Calculated properties

DD-r²SCAN run on monoclinic ZrO2 (space group P2_1/c, monoclinic), Cl_O-C_O pair, in its lowest form at each charge (remark: not checked against measurements) finished: lowest eigenvalue of the elastic dipole tensor in charge state +3, with the Fermi level at the VBM (positive for lattice expansion) = -2.4 eV, middle principal elastic dipole moment at charge +3, Fermi level at VBM (sign convention: positive expands the crystal) = 12.6 eV, maximum eigenvalue of the elastic dipole tensor Pij for q = +3 and EF = E_VBM (positive = expansive) = 19.1 eV
DD-r²SCAN run on wurtzite ZnO, Tc on Zn's site, net spin 3 μB at charge +2 and 4 μB at charge +1, in a metastable form at charge +2 (remark: such values missed their lab check) finished: free-to-bound emission linewidth at 0 K (hole capture in charge state +1) = 0.49 eV
B3LYP-D4/C-PCM run on second transition state in the aqueous cleavage of the Si-H bond of SiH(OH)2-H by HF2⁻, 3 further explicit waters, etchant at 1 mol/L, associative path; at this point: Si-H breaks and H transfer finished: Si(central)–H(leaving) bond length = 1.818 angstrom, imaginary frequency (absolute value) = 497 cm-1
r²SCAN on r²SCAN+rVV10 geometries run on bare Ta(110), surface Ta atom (bonded to 10 Ta, and to Ge of the adsorbate; level with the adsorbate-free surface's top heavy atom) beside reacted GeH4 (split into GeH (on Ta) and 3 × H (on Ta)), coverage 0.81 per nm² (remark: other products may be lower) finished: ground-state Bader charge of Ta = 0.05 e, Bader charge on Ta in the core-hole state, including the charge of the hole = -0.69 e
r²SCAN+rVV10 run on a single S adatom on bare β-Si3N4(0001) (remark: this method missed its lab check on barriers; the adatom is metastable, as it's lower once it enters or rearranges the surface; it may sink or react before it hops; the surface is metastable, as it has a lower form) finished: adatom migration barrier for hopping in the most favourable direction = 1.436 eV
r2SCAN run on In at the Σ11 (332)[1-10] symmetric tilt grain boundary in fcc Cu, one solute atom per 1.20 nm² (remark: this method missed its lab check) finished: min E_seg vs. substitutional solute in bulk Cu (E_seg < 0: segregation favored) = -0.67 eV
harmonic transition-state theory on optB88-vdW//rev-vdW-DF2 run on reaction Ir(EtCp)(chd)* → Ir(cyclo[CH2CHCHCHCHCH])(EtCp)* + H* on Ir(211) precovered with 1.6 (EtCp) per nm², 1.82 nm² cell, chd: 1,3-cyclohexadiene (remark: the same calculation in rev-vdW-DF2 missed its lab check on clean surfaces' barriers; an adsorbate's ring lies on the surface, and has nearly left its metal; may be too fast, as any rise to the separated fragments isn't counted) finished: lg(k_fwd/s⁻¹) at 200 °C = 9.1, lg(k_fwd/s⁻¹) at 300 °C = 9.8, lg(k_fwd/s⁻¹) at 400 °C = 10.3
r2SCAN run on CaF2 (space group Fm-3m, cubic), H_i-Y_Ca pair, charge 0, C4v symmetry, atom: the defect's H, with 1 Y, 8 F and 3 Ca as neighbours finished: single-atom spring constant k_max along the stiffest direction with all other atoms clamped = 4.15 eV/Å², second-largest eigenvalue of the single-atom Hessian (all other atoms frozen) = 3.68 eV/Å², smallest eigenvalue of the on-site force-constant matrix with all other atoms held fixed = 3.61 eV/Å², harmonic zero-point energy difference (H minus D) = 54 meV
r²SCAN+rVV10 run on hydroxylated α-cristobalite SiO2(101) (single silanols, 4.9 OH/nm²), band of the C-H stretch of CH bonded to two C and Zr (5 modes per cell) at the reacting site after the step O-SiMe3* + ZrCp(NMe2)3 → O-Zr(C5H5)(NMe2)2* + SiMe3(NMe2) (earlier: SiMe3(NMe2) binds at O-H and loses NMe2 as HNMe2), 1.6 nm² cell (remark: the product may have lower forms) finished: average interatomic distance in the bonds that stretch = 1.081 angstrom, axial component of the bond's Cartesian interatomic force constant = 33.6 eV/Å²
HSE06 on r²SCAN geometries run on amorphous La2Si2O7 with one added Mo atom, charge 0, mean over cells' lowest sites (remark: not checked against measurements; a learned potential made the glass) finished: solution energy referenced to the isolated Mo atom = -1.26 eV
r²SCAN+rVV10 run on aluminum- and vanadium-codoped HfO2, space group Pbcn (No. 60), cation-site fractions 3.12% Al and 3.12% V, stress-free, one quasi-random Hf30AlVO64 cell finished: effective coordination number of Al = 5.9, average bond length of Al = 1.952 angstrom, effective coordination number of Hf = 5.8, average bond length of Hf = 2.078 angstrom, effective coordination number of V = 5.0, average bond length of V = 1.849 angstrom
DLPNO-CCSD(T)/CBS//B3LYP-D4 plus ωB97M-V/SMD solvation run on the aqueous reaction HF + Hf(OH)3(NH2) → NH3 + HfF(OH)3, undissociated molecules at 1 mol/L in pure water, no explicit solvent (remark: checked against only a few measurements; the continuum hydrates HF too weakly) finished: free energy of reaction ΔGr (T = 25 °C) = -124.9 kJ/mol
HSE06 run on N_i point defect near the interface of a-Al2O3 on a-InGaZn4O7, 1.7 Å into the amorphous InGaZn4O7 from interface 1, bonded to 1 Al + 2 O at charge +3, bonded to 1 O + 3 Zn at charge -1 (remark: one site in one model) finished: net spin magnetic moment in charge state -1 = 0.00 μB, shortest bond distance from the N atom, to a neighbouring O, charge state -1 = 1.480 angstrom, partial charge of the nitrogen atom from intrinsic atomic orbitals, charge state -1 = -1.12 e
r²SCAN+rVV10 run on isolated slab with 5 metal-atom layers built from bulk P21/c HfO2 in the (-111) orientation, with 1 HF taken up on each face per 44 Å² cell (remark: not checked against measurements) finished: average net cation charge from Bader analysis in cation layer 1 from the surface, mean of both surfaces = 2.65 e, average net cation charge from Bader analysis in cation layer 2 from the surface, mean of both surfaces = 2.66 e, average net cation charge from Bader analysis in cation layer 3 from the surface, mean of both surfaces = 2.65 e
HSE06 on r²SCAN+rVV10 geometries run on t-phase Hf0.5Zr0.5O2 (P42/nmc) with 6.25% Ba (cation-site basis) and 3.12% compensating O vacancies (O-site basis), clamped to the polar phase's (111) plane at +2% biaxial strain, in its own lowest orientation, one quasi-random Hf15Zr15Ba2O62 cell (remark: not checked against measurements; the polar phase is strongly distorted; the tetragonal cell is distorted, and is tetragonal only on average) finished: highest occupied level relative to that of the polar Pca2_1 film, aligned at the anions = -0.04 eV, conduction band minimum relative to that of the polar Pca21 film (aligned at the anions) = 0.00 eV
ωB97M-V/SMD//B3LYP-D4 run on second transition state in the aqueous oxidation of the Si-Si bond of Si(OH)3-Si(GeH3)3 (a cluster model of SiGe) by peracetic acid, 3 further explicit waters, etchant at 1 mol/L, multistep oxidation; at this point: H transfer finished: WBI of the Si–Si bond to the leaving group = 0.80, IAO net charge q(Si) of the central atom = 1.56 e, IAO partial charge of the leaving silicon atom = -0.13 e
ωB97M-V/C-PCM//B3LYP-D4 with no outer waters run on aqueous complex formation ([Fe(C2H7NO)(H2O)4]^2+ + C2H7NO = [Fe(C2H7NO)2(H2O)2]^2+ + 2 H2O), ligand, in any protonation state: ethanolamine (remark: the same calculation in ωB97M-V/SMD missed its lab check) finished: lg K for complex formation at 25 °C = 6.5
LC-ωPBE run on dangling bond on Si bonded to two C and one O, near the interface between SiO2 and the underlying 3C-SiC(001), 0.8 Å into the 3C-SiC from interface 1, total charge 0, reaction: Si• + HF → Si-F + H (remark: one path at one site in one model; the released atom ends up bonded, not free; not checked against measurements) finished: forward activation energy = 1.56 eV
r²SCAN-D4/SMD//B3LYP-D4 run on H2O2 oxidation of the Si-Si bond in SiH3-SiH3, a cluster model of silicon, in water, 1 further explicit water, etchant at 1 mol/L, one-step oxidation (remark: this method missed its lab check) finished: activation free energy at 25 °C (largest rise from the reactants or any earlier minimum) = 113.5 kJ/mol, log10(k_Eyring/s⁻¹) per bond at 25 °C with 1 mol/L etchant = -7.1
G0W0@ωB97X-D3(BJ)//ωB97X-D3(BJ) run on gaseous MgMe(OH), name: hydroxo(methyl)magnesium finished: IE of occupied level 1, numbered from the top with degenerate levels merged = 9.8 eV
r²SCAN+rVV10 run on clean Si(111) 2×2, adatom/rest-atom reconstructed, surface Si atom (bonded to H and 3 Si; 1.1 Å below the adsorbate-free surface's top heavy atom) beside reacted HBr (split into Br (on Si) and H (on Si)), coverage 0.65 per nm² (remark: the real surface's full reconstruction is left out; other products may be lower) finished: length of the Si–H bond = 1.49 angstrom, Si-Si bond distance = 2.34 angstrom
r2SCAN run on diffusion of the pair of substitutional S and a vacancy on Rh sites along the Σ5 (310)[001] symmetric tilt grain boundary in CsCl-type RhAl (remark: not checked against measurements; a path might leave an antisite behind) finished: migration barrier along [1-30] = 4.92 eV, minimum migration barrier over directions, relative to the bulk value = -1.41 eV, migration barrier in the easiest direction minus the bulk's, plus the segregation energy = -3.97 eV
r2SCAN run on amorphous gallium-zinc oxide (5:1 Ga:Zn), O atom (bonded to 3 Ga; 3.63 Å from the defect) at interstitial H (charge +1; as a hydroxyl; nearest metals Ga at 2.3 Å, Ga at 2.4 Å, Ga at 2.7 Å, Ga at 2.9 Å and Ga at 3.0 Å) (remark: not checked against measurements; a learned potential made the glass; without the cell's charged background, about 0.2 eV higher per unit of positive charge; with the core hole its sign may differ) finished: initial-state O 1s binding energy relative to the average for oxygen in the defect-free film = 0.26 eV, initial-state O 1s core-level binding energy shift relative to the same atom in the defect-free structure = 0.19 eV
RPBE on r²SCAN geometries run on (2×1)-O phase on Mo(110), with half a monolayer of O in threefold hollow sites, one impact of a neutral 25 eV Xe atom, incident along the normal, on a line that passes 0.97 Å from Mo 0.1 Å below the top and 1.70 Å from Mo at the top, slab at 0 K (remark: not checked against measurements; one trajectory, not a mean) finished: permanent energy change of the relaxed substrate and any sputtered or scattered species at rest, referenced to the unbombarded substrate and free projectile = 0.52 eV
LAK on r²SCAN geometries run on amorphous In-Ga-Zn oxide (In:Ga:Zn = 1:2:1), O atom (bonded to 2 Ga and 1 Zn; 3.55 Å from the defect) at interstitial H (charge +1; as a hydroxyl; nearest metals Ga at 2.4 Å, Ga at 2.4 Å, Zn at 2.6 Å, Zn at 2.7 Å and In at 2.8 Å) (remark: such values missed their lab check; a learned potential made the glass) finished: C_Q (e²qQ/h) of ¹⁷O = 5.42 MHz
LAK on r²SCAN geometries run on amorphous indium-gallium oxide (3:1 In:Ga), In atom (bonded to 6 O; 3.34 Å from the defect) at interstitial H (charge -1; as a hydroxyl; nearest metals In at 2.5 Å, In at 2.6 Å, In at 2.8 Å, In at 3.0 Å and In at 3.3 Å) (remark: such values missed their lab check, which had only other elements; a learned potential made the glass; it may ionize in a larger cell; metals trap two of the electrons, and in HSE06 such forms are almost never as stable as charge +1) finished: C_Q (e²qQ/h) of ¹¹⁵In = 114 MHz
LDA run on Sr and Hf co-doped wurtzite GaN (8.33% and 8.33% of cation sites, respectively), stress-free, one quasi-random Ga40Sr4Hf4N48 cell (remark: not checked against measurements) finished: piezoelectrically stiffened longitudinal sound velocity along the c axis = 6.84 km s⁻¹
HSE06 at r²SCAN's lattice run on zincblende AlAs (space group F-43m, cubic), Vac_As-C_As pair, charge 0, Cs symmetry (remark: the defect has a further local mode, which wasn't calculated) finished: C–Al separation averaged over 3 neighbours of the defect's carbon atom (64-site supercell, single-k-point sampling) = 2.007 angstrom
r²SCAN-D4//ωB97X-D3(BJ) run on the product complex of the gas-phase abstraction Ga(C2H5)3 + NH2 → Ga(CH3CH)(C2H5)2 + NH3, doublet (remark: not checked against measurements) finished: enthalpy at 298 K with respect to the infinitely separated reactants = -123.4 kJ/mol
PBEsol run on clean β-Ga2O3(010) surface, band of the symmetric Si-C stretch of CH3 bonded to Si (one mode per cell) at the reacting site after the step SiMe3(NMe2) → SiMe3* + NMe2*, 1.4 nm² cell (remark: the product may have lower forms) finished: average interatomic distance in the bonds that stretch = 1.871 angstrom
r2SCAN run on cubic SrTiO3 (Pm-3m) with Y at 3.7% of the Sr positions and a dopant density of 6.2 × 10²⁰ /cm³, periodic array of neutral dopants, at the undoped r2SCAN lattice, no spin-orbit coupling (remark: not checked against measurements; forms that distort the whole host were lower) finished: EF − EC = 0.112 eV
r²SCAN+rVV10 run on hydroxylated bixbyite In2O3(111) surface with a bridging OH density of 3.4 nm⁻², reaction O-H* + WF6 → O-WF5* + HF (first ligand exchange), 1.78 nm² cell (remark: not checked against measurements; other bonds change too) finished: adsorption energy before reaction (negative if bound) = -2.30 eV, net reaction energy including product desorption, from separated reactants to separated products = -1.04 eV, E(adsorbed products) − E(separated reactants), before desorption = -2.08 eV, ΔE_des of the gaseous product = 1.04 eV